Computed values

DFT (r2SCAN) run on Ir2LaGe2(104) surface (space group P4/nmm, No. 129) finished: surface energy per unit area = 1.45 J/m^2
hybrid DFT (HSE06) run on Sr6Nb2O11 (space group P1) finished: calculated band gap = 5.07 eV
r2SCANh run on W4Ba7O19 (space group C2/m, No. 12) finished: static dielectric constant κ = 39.8
DFT (r2SCAN) run on Ni7SbAs2 (space group I4/mmm, No. 139) finished: calculated band gap = 0.00 eV
perturbation theory (r2SCAN) run on MgHgTe2 (space group I-42d), temperature: 600, bands: hse06, carriers: holes, doping: 19 finished: high-frequency dielectric constant used as input to AMSET = 7.7
DFT (r2SCAN) run on Si2BP (space group R3m, No. 160) finished: compression modulus = 112 GPa
r2SCAN+rVV10 run on ScBi2S4Br (space group C2/m, No. 12) finished: maximum directional lattice thermal conductivity at 300 K from the Boltzmann transport equation with r2SCAN = 3.22 W/mK
phonons alone in PBEsol, at 300 K, with spin-orbit coupling run on Bi2La3Te (space group Immm, No. 71) finished: phonon-limited electrical resistivity at 300 K including spin-orbit coupling = 29.41 micro-ohm cm, conduction-electron mean free path at 300 K with spin-orbit effects included = 9.8 nm
r2SCAN+rVV10 run on Cd3As2O8 (space group P21/c, No. 14) finished: D_calc = 5.71 g/cm³, decomposition energy (negative if stable) = -14 meV per atom, atomization energy per atom = 4.00 eV per atom
DFT (r2SCAN) run on Sc3SiSe2 (space group C2/c, No. 15) finished: cell volume per atom = 20.5 A^3/atom
DFT (r2SCAN) run on ScFe6Al6 (space group Immm) finished: D_calc = 5.04 g/cm³, decomposition energy (negative if stable) = -15 meV per atom, atomization energy per atom = 4.46 eV per atom, density of states at the Fermi level = 0.43 per eV per atom
r2SCAN, harmonic run on Ti2HfN2 (space group Immm, No. 71) finished: lowest Γ-point optical phonon frequency (r2SCAN, negative if imaginary) = 153 cm⁻¹, highest Γ-point phonon frequency without LO-TO splitting (r2SCAN) = 604 cm⁻¹, lowest r2SCAN vibrational frequency among modes that double the unit cell (negative for an imaginary mode) = 43 cm⁻¹, most negative vibrational frequency with the r2SCAN meta-GGA (0 if all frequencies are real) = 0 cm⁻¹, phonon cutoff frequency from r2SCAN = 617 cm⁻¹, first moment of the normalized r2SCAN phonon density of states = 362 cm⁻¹
DFT (r2SCAN) run on MnPd7 (space group Fm-3m) finished: cell volume per atom = 14.9 A^3/atom
DFT (r2SCAN) run on In2MgTe4 (space group I-4, No. 82) finished: formation enthalpy = -0.64 eV per atom
DFT (r2SCAN) run on WCdN2(11-28) surface (space group P63/mmc, No. 194) finished: surface energy per unit area = 1.01 J/m^2
AMSET (on r2SCAN's bands) run on MgBa2O3 (space group C2/c, No. 15) finished: μe in the photodiode = 6.2 cm²/(V s), hole mobility in the photodiode = 1.6 cm²/(V s)
Boltzmann equation in r2SCAN+rVV10, with Na's mass set to 204.4 run on TiCuNaS3 (space group Pnma, No. 62), temperature: 300, mass of: Na, mass: 204.4 finished: relative coherence contribution to the lattice thermal conductivity at 300 K (BTE, r2SCAN, one element's mass changed) = 20.00 %, r2SCAN BTE 4ph share of heat-carrying phonon scattering at T = 300 K with mass substitution on one element = 17.0 %, phonon mean free path at 50% cumulative lattice thermal conductivity at 300 K (BTE, r2SCAN, one element's mass changed) = 3.3 nm, κL along a at 300 K (BTE, r2SCAN, one element's mass modified) = 0.54 W/mK, b-axis lattice thermal conductivity at 300 K (BTE, r2SCAN) with the atomic mass of one element changed = 2.43 W/mK, lattice thermal conductivity along the c axis at 300 K (BTE, r2SCAN, one element's mass modified) = 0.73 W/mK
DFT (PBEsol) run on Pt6NbZr (space group P4/mmm, No. 123) finished: total magnetic moment per atom = 0.00 μB per atom
DFT (r2SCAN) run on Sn4Mg7La3(20-1) surface (space group C2/m, No. 12) finished: surface energy per unit area = 0.85 J/m^2
r2SCAN+rVV10 run on NbSe2I2 (space group C2/m, No. 12) finished: total magnetic moment per atom = 0.00 μB per atom
a thermal average over PBEsol's bands (fitted to HSE06's) run on TiO2-II (space group Pbcn) finished: hole conductivity effective mass (HSE06 bands) = 1.086 m_e
DFT (r2SCAN) run on SnTi3N (space group Cmcm, No. 63) finished: D_calc = 6.14 g/cm³, decomposition energy (negative if stable) = -32 meV per atom, atomization energy per atom = 5.50 eV per atom, density of states at the Fermi level = 0.62 per eV per atom
Meep, on r2SCAN with the gap of HSE06 run on half-Heusler RuTaSb, gap: HSE06, wavelength: 365, period: 100, width: 30, height: 100 finished: WGP ER (λ = 365 nm) = 40.1 dB, WGP transmission T (λ = 365 nm) = 69 %
r2SCAN+rVV10 run on Ge2TeSe (space group R-3m, No. 166) finished: formation enthalpy = -0.08 eV per atom
hybrid DFT (HSE06) run on SnCdAg2SeS3 (space group Cm, No. 8) finished: calculated band gap = 1.11 eV
DFT (r2SCAN) run on CdHgMg2Se4(110) surface (space group I-42m, No. 121) finished: surface energy per unit area = 0.40 J/m^2
DFT (r2SCAN) run on Sr-åkermanite (MgSr2Si2O7) (space group P-421m, No. 113), (101) face finished: E_vac − E_VBM = 5.44 eV
DFT (r2SCAN) run on AlIn2N3 (space group Cmc21, No. 36) finished: static dielectric constant κ = 11.0
DFT (r2SCAN) run on Cu4Sr3As4 (space group P-3m1, No. 164) finished: modulus of rigidity (G) = 32 GPa, modulus of elasticity in tension = 83 GPa
DFT (r2SCAN) run on Zn4NiPr (space group P-6m2, No. 187) finished: superconducting gap variation across the Fermi surface (r2SCAN, SOC-corrected where applicable) = 59 %, intrinsic London penetration depth from r²SCAN, with any correction for spin-orbit coupling = 52 nm, intrinsic coherence length ξ0 (r²SCAN, SOC-corrected where applicable) = 346 nm, r2SCAN λ⟨ω²⟩ with spin-orbit correction where applied = 102 meV², ω_log = 12.1 meV
DFT (r2SCAN) run on half-Heusler BiMgLi finished: clamped-ion permittivity ε∞ computed with the r2SCAN functional = 9.83
G0W0 from HSE06 run on AgCaAs (space group Pnma, No. 62), start: HSE06 finished: min. Eg^dir (G0W0, HSE06 start) = 0.36 eV, minimum direct gap minus fundamental gap (G0W0 on HSE06) = 0.00 eV